First-principles data

crystal  space group  system  functional  remark  result
cubic FePd7  Fm-3m  neutral Pd-site vacancy (next to 12 Pd), calculated in a cell of 32 atoms  r²SCAN  -  average outward relaxation of the first-neighbor shell around the defect -0.044 angstrom; maximum change in position of a host atom 0.044 angstrom
tetragonal SrTiPt2Al  I-4m2  Ge substituting for Al, 1 in every 5 substituted  r²SCAN  -  unit-cell edge length a 4.193 angstrom; unit cell dimension c 11.48 angstrom; mean distance between the dopant and its 4 nearest neighbours 2.617 angstrom; volume change per atom -0.319 %
orthorhombic Ti3Ru4Al  Pmmm  neutral Ti-site vacancy (14-fold site), calculated in a cell of 32 atoms  HSE12s  -  DOS near EF (about ±0.4 eV) 0.393 states/eV per atom
orthorhombic CaYRh4Ge4  Cmmm  Ir substituting for Rh, 1 in every 12 substituted  GGA-PBEsol  -  DOS near EF (about ±0.4 eV) 0.426 states/eV per atom
orthorhombic Ti2N2S  Cmc21  (010) slab, 11.8 Å thick layer  HSE06  -  IP 6.5 eV
monoclinic TlFeSe2  C2/m  (100) slab, 15.4 Å thick layer  GGA-PBEsol  not the ground state; doubtful  DOS near EF (about ±0.2 eV) 0.633 states/eV per atom
tetragonal Zr2NbIn  P4/mmm  -  r²SCAN  -  average volume per atom 21 A^3/atom
monoclinic SrY2Ni4Ga2  C2/m  (010) slab, 6.1 Å thick layer  HSE06  -  electron work function 3.1 eV